GFN1-xTB (tight binding) run on WTiS₂Se₂ (P3m1) (remark: doubtful: it relaxed to a cell whose proportions differ from the given one's by over 8%) finished: density of states within about 0.2 eV of the Fermi level = 0.583 states/eV per atom
RPBE run on Be₂PdZnAl₂ (Pm) finished: computed band gap = 0.00 eV